First-principles data

We ran HSE06-D3(BJ)//r2SCAN+rVV10 with a CCSD(T) cluster correction on the etch step (*CH2)2(*O)SiF + HF(g) + NH3(g) → (*CH2)2SiF2 + *OH + NH3(g) (HF breaking the Si-O back bond, with NH3 as the proton's relay; CH2 in place of two of the site's O neighbours) on α-cristobalite SiO<sub>2</sub> cut along the (101) plane and hydroxylated to 4.9 Q³ Si–OH groups per nm² (1.63 nm² cell) (remark: not checked against measurements) and found that its co-adsorption energy of both molecules before reaction (negative if bound) is -1.32 eV, its reaction energy (from the separated reactants to the separated products) is 0.07 eV and its reaction energy (from the separated reactants to the adsorbed products, before desorption) is -0.34 eV.

We ran RPBE//r2SCAN+rVV10 on the etch step (*N)2(*NH)SiF + HF(g) + HF(g) → (*N)(*NH)SiF2 + *NH + HF(g) (HF breaking the Si-N back bond (to *N), with a second HF as the proton's relay) on β-Si<sub>3</sub>N<sub>4</sub>(0001) surface with 6.0 NH<sub>2</sub> and 6.0 NH groups per nm² (1.50 nm² cell) (remark: not checked against measurements; a proton is already shared or passed in the adsorbed state) and found that its co-adsorption energy of both molecules before reaction (negative if bound) is -1.04 eV.